Crystal; System; Method; Remark; Removal energy (at the easiest site found, with any ligands taken from the surface) [eV]
gold (111) surface, bare before adsorption, with 20.6 × 10¹⁴ Cl atoms/cm² adsorbed; removal of one surface atom as AuCl2(g), 0.87 nm² surface cell; rev-vdW-DF2//r2SCAN+rVV10; "not checked against measurements; a lower structure may exist; a rebuilt layer, which a real surface needn't reach; an upper bound"; 1.73
originally adsorbate-free Si(100) with buckled dimer rows in p(2×2) order, with 1.7 I nm⁻² added by adsorption; removal of one surface atom as SiI(g), 1.18 nm² surface cell; r2SCAN+rVV10; "not checked against measurements; an upper bound"; 5.85
initially bare InP(110), after adsorbing 2.7 I per nm²; removal of one surface atom as PI3(g), 1.47 nm² cell; r2SCAN+rVV10; "not checked against measurements; a rebuilt layer, which a real surface needn't reach; an upper bound"; 4.93
Ge(111), with one H on each top Ge atom, after adsorbing 9.6 H per nm²; removal of one surface atom as GeH4(g), 1.25 nm² cell; rev-vdW-DF2//r2SCAN+rVV10; "not checked against measurements; a rebuilt layer, which a real surface needn't reach; an upper bound"; 1.02
initially bare Ru(10-10), after adsorbing 4.4 H per nm²; removal of one surface atom as Ru(g), 0.92 nm² cell; r2SCAN+rVV10; "not checked against measurements; an upper bound; its electronic state is in doubt; r2SCAN+rVV10's magnetism here may be an artefact"; 7.90
GaN(10-10), with one F on each top Ga and one H on each top N, after adsorbing 6.1 HF per nm²; removal of one surface atom as GaF3(g), 0.99 nm² cell; rev-vdW-DF2//r2SCAN+rVV10; "not checked against measurements; a rebuilt layer, which a real surface needn't reach; an upper bound"; 1.94